First-principles data

SmPdAu$_{2}$ in I4/mmm, no. 139
functional: DFT-r2SCAN
remark: 4f moments left out
net magnetic moment μ: 0.00 Bohr magnetons per atom

Re$_{3}$Pd$_{2}$ in P$\bar{3}$m1, no. 164
functional: BEEF-vdW
net magnetic moment μ: 0.00 Bohr magnetons per atom

Hg$_{2}$Ti$_{5}$N$_{4}$ in P$\bar{3}$m1, no. 164
functional: DFT-r2SCAN
net magnetic moment μ: 0.00 Bohr magnetons per atom

Na$_{3}$VO$_{3}$S in R3c, no. 161
functional: DFT-r2SCAN
net magnetic moment μ: 0.00 Bohr magnetons per atom

Li$_{11}$Ir$_{7}$Pt$_{4}$Ga$_{22}$ in C2/m, no. 12
functional: DFT-r2SCAN
net magnetic moment μ: 0.00 Bohr magnetons per atom

BaThIr in Cmcm, no. 63
functional: r2SCAN+rVV10
net magnetic moment μ: 0.00 Bohr magnetons per atom

AcPd$_{2}$Al in Pnma, no. 62
functional: DFT-r2SCAN
net magnetic moment μ: 0.00 Bohr magnetons per atom

SrTiO$_{3}$ in R$\bar{3}$c, no. 167
functional: DFT-r2SCAN
net magnetic moment μ: 0.00 Bohr magnetons per atom

bct erbium rhodium boride
functional: DFT-r2SCAN
remark: 4f moments left out
net magnetic moment μ: 0.00 Bohr magnetons per atom
lab value: ErRh4B4 (P42/nmc): saturation moment per atom 0.944 μB (saturation moment, printed per Er)

BaSrTe2 in R-3m
functional: r2SCAN+rVV10
net magnetic moment μ: 0.00 Bohr magnetons per atom

Ca$_{5}$Pt$_{2}$Sb in I4/mcm, no. 140
functional: DFT-r2SCAN
net magnetic moment μ: 0.00 Bohr magnetons per atom

Cs3Sc2I2Cl7 in C2/c
functional: r2SCAN+rVV10
net magnetic moment μ: 0.00 Bohr magnetons per atom

V$_{3}$Cu$_{11}$Sb$_{2}$ in P4mm, no. 99
functional: DFT (LDA)
net magnetic moment μ: 0.00 Bohr magnetons per atom

Nd$_{2}$NiGe$_{3}$ in Pmm2, no. 25
functional: DFT-r2SCAN
remark: 4f moments left out
net magnetic moment μ: 0.00 Bohr magnetons per atom

LiIrBi in P4/nmm, no. 129
functional: r2SCAN+rVV10
net magnetic moment μ: 0.00 Bohr magnetons per atom

Hg$_{5}$In$_{2}$Te$_{8}$ in P$\bar{4}$m2, no. 115
functional: DFT-PBE
net magnetic moment μ: 0.00 Bohr magnetons per atom